{"formula": "H1 O1 Sc1 Se1", "sg": "#11", "xc": "EV93", "average high-frequency dielectric constant": 6.657, "n_∞ (orientational average)": 2.580}
{"formula": "Al3 As8 Ga3 In2", "sg": "#156", "xc": "DFT-HSE06", "V/N [Å³ per atom]": 24.1}
{"formula": "K5 P2 Rb1", "sg": "#156", "xc": "PET-OMat-S (machine-learned potential)", "polycrystalline shear modulus in the Voigt-Reuss-Hill approximation [GPa]": 5.31, "VRH Young's modulus [GPa]": 14.01, "c11 [GPa]": 20.38, "c12 [GPa]": 13.11, "c13 [GPa]": 5.31, "c33 [GPa]": 28.24}
{"formula": "F6 Ge1 Li1 Rb1", "sg": "#149", "case": "(11-20) in-plane biaxial strain of +2%", "xc": "DFT-HSE06", "V/N [Å³ per atom]": 16.2}
{"formula": "CdHg3Te4", "sg": "I-42m", "xc": "SCAN+rVV10", "E_f [eV/atom]": -0.21}
{"formula": "Al2 In1 N6 Sc3", "sg": "#38", "case": "ε_[010] = +2.4%, uniaxial", "xc": "DFT-HSE06", "theoretical band gap E_g [eV]": 1.84}
{"formula": "10H-ZnS", "sg": "P63mc", "xc": "GW (G0W0@PBE)", "theoretical band gap E_g [eV]": 3.17, "measured": "ZnS (phase not stated): band gap = 3.68 eV (300 K)"}
{"formula": "O4 Ti1 Zr1", "sg": "#12", "case": "ε_[001] = +1.5%, uniaxial", "xc": "rigid-ion Morse (force field)", "strain-induced change in total energy [meV/atom]": 1.712, "uniaxial stress (+ tensile, − compressive) [GPa]": 2.661}
{"formula": "Cd3Hg5Se4Te4", "sg": "R3m", "xc": "Stillinger-Weber (force field)", "c44 [GPa]": 16.93, "polycrystalline Poisson's ratio ν (Hill average)": 0.323, "isotropic aggregate V_P [km/s]": 3.135, "transverse sound velocity v_t of the polycrystalline aggregate [km/s]": 1.603, "θ_D^el [K]": 170.5}
{"formula": "Cu3 V1", "sg": "#194", "xc": "DFT-PBEsol", "remark": "not the ground state", "total magnetic moment per atom [Bohr magnetons per atom]": 0.39}
{"formula": "Ge3 V1 W4", "sg": "#140", "case": "(001) in-plane biaxial strain of -1.5%", "xc": "DFT-r2SCAN", "strain-induced change in total energy [meV/atom]": 10.90, "avg. in-plane stress (+ = tension) [GPa]": -7.840}
{"formula": "Co5 Cu2 Ru1", "sg": "#187", "xc": "PBEsol+DMFT", "largest long-lived d-shell local moment in the paramagnetic state [Bohr magnetons]": 0.799, "maximum short-time (τ = 0) d-shell moment [Bohr magnetons]": 1.615, "quasi-particle mass in units of the bare band mass": 2.034}